First-principles data

HISS run on ordered Ga1.5Al0.5NAs (No. 6) finished: average DOS within approximately ±0.4 eV of the Fermi level = 0.061 states/eV per atom
HSE12s run on Co2Pt3 intermetallic (No. 139) finished: average DOS within approximately ±0.2 eV of the Fermi level = 0.295 states/eV per atom, DOS spin polarization near EF = -18.34 %, maximum local spin moment = 2.561 Bohr magnetons
HISS run on Rh4Pd, (001) film, about 14 Å thick ({110} on the underlying cubic axes) finished: computed bandgap = 0.00 eV
DFT-HSE06 run on Pt2Zn4AlSi (platinum zinc aluminum silicide) (No. 187), (11-20) face, d_slab = 8.4 Å (remark: doubtful: it includes the strain energy of another functional's geometry) finished: surface energy per unit area = 1.29 J/m2
DFT-PBEsol run on (11-20)-oriented ordered Sc2In0.5Ga0.5N surface (No. 187), d_slab = 8.0 Å finished: work function = 2.91 eV
AM05 run on Zr5Ni4Al intermetallic (No. 83), Nb_Zr defect (4-fold site), 1 out of 15 (remark: doubtful: it includes the strain energy of another functional's geometry) finished: ΔE_sub = 0.63 eV
TASK run on BaBe2N2 (barium beryllium nitride) (No. 140), (101) face, d_slab = 9.3 Å finished: ionisation energy = 2.83 eV
MACE-MPA-0 (machine-learned potential) run on AgZn2MnS4 (silver zinc manganese sulfide) (No. 121), In_Zn defect, 1 out of 8 finished: ΔE_sub = -0.15 eV
DFT-HSE06 run on La3Ir, (100) film, about 11 Å thick finished: average DOS within approximately ±0.2 eV of the Fermi level = 0.996 states/eV per atom
SevenNet-0 (machine-learned potential) run on In5Ga3P8 (P1), Sn substituting for In (site 1 of 5), 1 in 10 finished: ΔE_sub = 0.27 eV
PET-OMAD-S (machine-learned potential) run on Nb14WPt intermetallic (No. 65), Va_Nb⁰ defect (site 2 of 6), 32-atom supercell, referenced to the pure elements finished: formation energy E_f = 2.64 eV
DFT (LDA) run on Ba4Ga2O (barium gallium oxide) (No. 11), Va_Ga⁰ defect (6-fold site), 28-atom supercell, referenced to the pure elements (remark: doubtful: it includes the strain energy of another functional's geometry) finished: formation energy E_f = 1.42 eV
PET-MAD-S 1.6 (machine-learned potential) run on MgZrIrAl (F-43m) finished: compression modulus = 133 GPa
DFT-PBEsol run on MgSc6HfO12 (magnesium scandium hafnium oxide) (No. 5), Hf_Sc⁰ defect (site 2 of 4), supercell size: 40 atoms finished: computed widest gap in the density of states around EF = 3.232 eV, computed energy of the lowest unoccupied state relative to the highest occupied state = 0.217 eV
DFT-r2SCAN run on Rh3Cu5 intermetallic (No. 166), Rh_Cu⁰ defect (site 2 of 3), supercell size: 32 atoms finished: average DOS within approximately ±0.4 eV of the Fermi level = 0.943 states/eV per atom
PET-OMat-S (machine-learned potential) run on Hf2CuZn6 intermetallic (No. 164), (0001) face, d_slab = 11.1 Å finished: surface energy per unit area = 0.99 J/m2
DFT-HSE06 run on Sr4O3F2 (No. 12) finished: computed bandgap = 4.71 eV
v2-sregTM run on Ca2AgIn intermetallic (No. 225) finished: average DOS within approximately ±0.2 eV of the Fermi level = 0.634 states/eV per atom, mean carrier speed at the Fermi energy = 6.535 10⁵ m/s
RS-DDH run on NaLa2TlS4 (sodium lanthanum thallium sulfide) (No. 10) finished: computed bandgap = 2.40 eV
r2SCAN+rVV10 run on L12 FePd3 (No. 221), W_Fe defect, 1 out of 8 finished: average DOS within approximately ±0.4 eV of the Fermi level = 0.710 states/eV per atom, DOS spin polarization near EF = -42.40 %, total magnetic moment per cell = 32.2 Bohr magnetons, maximum local spin moment = 3.660 Bohr magnetons
MS1 run on ordered TiTaGe1.5Si2.5 (No. 5), In_Si defect (next to 4 Ge, 5 Si, 3 Ta and 2 Ti), 1 out of 10 finished: average DOS within approximately ±0.4 eV of the Fermi level = 0.288 states/eV per atom
DFT-PBEsol run on Cu2AgAl3 (P4/mmm) finished: computed bandgap = 0.00 eV
DD-r2SCANH run on wolframite InTaO4 finished: computed widest gap in the density of states around EF = 6.225 eV, computed energy of the lowest unoccupied state relative to the highest occupied state = 6.225 eV
r2SCAN+D3(BJ) run on ordered Zr0.5Ti0.5Se2 (No. 12) (remark: doubtful: the gap is so narrow that the bands may be crossed or inverted) finished: computed minimum direct energy gap = 0.069 eV